Computed values

Q: What does r2SCAN+rVV10 give for the short-circuited Ir/o-Hf₀.₅Zr₀.₅O₂/Ir heterostructure (polar Pca2_1 phase, all layers (111)-oriented) (6 cation planes thick, ordered alloy, fcc Ir strained to fit the film, abrupt single-domain model, polarization counted from cubic fluorite, with 1/2 F added for each outermost cation at its top interface, polarized toward the top interface, at the interface that the polarization points away from) (remark: not checked against measurements)?
A: The height of the first electrode layer above the film's outermost cations is 2.96 Å, the out-of-plane buckling of the electrode's atomic layer adjacent to the film is 0.14 Å, the net charge of the nearer electrode half by Bader partitioning, normalised to interface area is 0.79 e/nm², the mean O Bader charge (outermost O sites of the film) is -1.21 e and the maximum height of the film's O atoms above its outermost cation plane is 1.03 Å.

Q: What does r2SCAN+rVV10 give for a (0001) slab of GaN in the wurtzite structure between the SrO faces of shorted SrNbO₃(001) electrodes (8 cation planes thick, cubic perovskite SrNbO3 strained to fit the film, abrupt single-domain model, at the interface that the polarization points toward) (remark: not checked against measurements; an electrode reconstructed)?
A: The height of the first electrode layer above the film's outermost cations is 3.34 Å, the out-of-plane buckling of the electrode's atomic layer adjacent to the film is 0.27 Å, the net charge of the nearer electrode half by Bader partitioning, normalised to interface area is 2.39 e/nm², the mean N Bader charge (outermost N sites of the film) is -1.58 e and the maximum height of the film's N atoms above its outermost cation plane is -0.56 Å.

Q: What does r2SCAN+rVV10 give for a shorted capacitor of polar (Pca21) ZrO2 (001) between Ti-ended TiN(111) electrodes (8 cation planes thick, rock-salt TiN strained to fit the film, abrupt single-domain model, polarization counted from cubic fluorite, with 1/2 N added for each outermost cation at its top interface, polarized away from the top interface, at the interface that the polarization points toward) (remark: not checked against measurements; the film reconstructed here)?
A: The height of the first electrode layer above the film's outermost cations is 2.60 Å, the out-of-plane buckling of the electrode's atomic layer adjacent to the film is 0.28 Å, the net charge of the nearer electrode half by Bader partitioning, normalised to interface area is 5.69 e/nm², the mean O Bader charge (outermost O sites of the film) is -1.42 e and the maximum height of the film's O atoms above its outermost cation plane is 1.52 Å.

Task: estimate the r2SCAN+rVV10 result for a tetragonal P4mm BaTiO₃(001) ferroelectric capacitor with Pt(001) electrodes under short-circuit boundary conditions (17 cation planes thick, ending in BaO, fcc Pt strained to fit the film, abrupt single-domain model, with Ca in place of all the outermost cations at its top interface, polarized away from the top interface, reached by spontaneous reversal from the opposite polarity, at the interface that the polarization points away from) (remark: not checked against measurements).
Answer: height of the first electrode layer above the film's outermost cations 2.65 Å, out-of-plane buckling of the electrode's atomic layer adjacent to the film 0.33 Å, net charge of the nearer electrode half by Bader partitioning, normalised to interface area -0.08 e/nm², mean O Bader charge (outermost O sites of the film) -1.15 e and maximum height of the film's O atoms above its outermost cation plane 0.47 Å

Task: estimate the r2SCAN+rVV10 result for a shorted capacitor of wurtzite Al0.67Sc0.33N (0001) between Ti-ended TiN(111) electrodes (8 cation planes thick, ordered alloy with zigzag chains of the rarer cation, rock-salt TiN strained to fit the film, abrupt single-domain model, with Ru in place of the metal of the electrode's first plane at its top interface, polarized toward the top interface, at the interface that the polarization points away from) (remark: not checked against measurements; the electrode is strained by up to 5.6%).
Answer: height of the first electrode layer above the film's outermost cations 2.46 Å, out-of-plane buckling of the electrode's atomic layer adjacent to the film 0.08 Å, net charge of the nearer electrode half by Bader partitioning, normalised to interface area 5.73 e/nm², mean N Bader charge (outermost N sites of the film) -2.18 e and maximum height of the film's N atoms above its outermost cation plane 0.87 Å

Q: What does r2SCAN+rVV10 give for (001)-oriented polar orthorhombic ZrO₂ (space group Pca2_1) between short-circuited (110)-oriented tungsten electrodes (8 cation planes thick, bcc W strained to fit the film, abrupt single-domain model, polarization counted from cubic fluorite, with 1/2 O added for each outermost cation at its top interface, polarized toward the top interface, at the interface that the polarization points toward) (remark: not checked against measurements; the film reconstructed here)?
A: The height of the first electrode layer above the film's outermost cations is 2.70 Å, the out-of-plane buckling of the electrode's atomic layer adjacent to the film is 0.29 Å, the net charge of the nearer electrode half by Bader partitioning, normalised to interface area is 4.00 e/nm², the mean O Bader charge (outermost O sites of the film) is -1.26 e and the maximum height of the film's O atoms above its outermost cation plane is 1.38 Å.

Q: What does r2SCAN+rVV10 give for a wurtzite AlN(0001) thin-film capacitor with its top and bottom Pt(111) electrodes shorted together (8 cation planes thick, fcc Pt strained to fit the film, abrupt single-domain model, with 1/3 N removed for each outermost cation at its top interface, polarized toward the top interface, at the interface that the polarization points toward) (remark: not checked against measurements; an electrode reconstructed)?
A: The height of the first electrode layer above the film's outermost cations is 2.06 Å, the out-of-plane buckling of the electrode's atomic layer adjacent to the film is 1.21 Å, the net charge of the nearer electrode half by Bader partitioning, normalised to interface area is -13.35 e/nm², the mean N Bader charge (outermost N sites of the film) is -2.44 e and the maximum height of the film's N atoms above its outermost cation plane is -0.88 Å.

Task: estimate the r2SCAN+rVV10 result for a zero-bias junction of FE Hf₀.₅Zr₀.₅O₂(001) (Pca2_1) with Ti-terminated TiN(111) on both sides (8 cation planes thick, ordered alloy, rock-salt TiN strained to fit the film, abrupt single-domain model, polarization counted from cubic fluorite, with Nb in place of all the outermost cations and 1/2 O added for each outermost cation at its top interface, polarized toward the top interface, at the interface that the polarization points toward) (remark: not checked against measurements; the film reconstructed here).
Answer: height of the first electrode layer above the film's outermost cations 2.51 Å, out-of-plane buckling of the electrode's atomic layer adjacent to the film 0.34 Å, net charge of the nearer electrode half by Bader partitioning, normalised to interface area 9.11 e/nm², mean O Bader charge (outermost O sites of the film) -1.31 e and maximum height of the film's O atoms above its outermost cation plane 1.35 Å

Task: estimate the r2SCAN+rVV10 result for (001)-oriented polar orthorhombic Hf₀.₅Zr₀.₅O₂ (space group Pca2_1) between short-circuited (110)-oriented molybdenum electrodes (8 cation planes thick, ordered alloy, bcc Mo strained to fit the film, abrupt single-domain model, polarization counted from cubic fluorite, with Sr in place of all the outermost cations and 1 O removed for each outermost cation at its top interface, polarized toward the top interface, at the interface that the polarization points toward) (remark: not checked against measurements; the film became distorted at an interface; the film reconstructed here).
Answer: height of the first electrode layer above the film's outermost cations 3.28 Å, out-of-plane buckling of the electrode's atomic layer adjacent to the film 0.08 Å and net charge of the nearer electrode half by Bader partitioning, normalised to interface area -2.84 e/nm²

Q: What does r2SCAN+rVV10 give for a shorted capacitor of polar (Pca21) Hf0.5Zr0.5O2 (001) between W(110) electrodes (8 cation planes thick, ordered alloy, bcc W strained to fit the film, abrupt single-domain model, polarization counted from cubic fluorite, with Mo in place of all the outermost cations and 1 O added for each outermost cation at its top interface, polarized toward the top interface, at the interface that the polarization points away from) (remark: not checked against measurements)?
A: The height of the first electrode layer above the film's outermost cations is 2.81 Å, the out-of-plane buckling of the electrode's atomic layer adjacent to the film is 0.25 Å, the net charge of the nearer electrode half by Bader partitioning, normalised to interface area is 3.34 e/nm², the mean O Bader charge (outermost O sites of the film) is -1.25 e and the maximum height of the film's O atoms above its outermost cation plane is 1.49 Å.

Task: estimate the r2SCAN+rVV10 result for a tetragonal P4mm PbTiO₃(001) ferroelectric capacitor with Cr(001) electrodes under short-circuit boundary conditions (16 cation planes thick, ending in TiO2 below and PbO above, bcc Cr strained to fit the film, abrupt single-domain model, polarized away from the top interface, at the interface that the polarization points away from) (remark: not checked against measurements).
Answer: height of the first electrode layer above the film's outermost cations 2.49 Å, out-of-plane buckling of the electrode's atomic layer adjacent to the film 0.40 Å, net charge of the nearer electrode half by Bader partitioning, normalised to interface area 3.24 e/nm², mean O Bader charge (outermost O sites of the film) -1.16 e and maximum height of the film's O atoms above its outermost cation plane 0.58 Å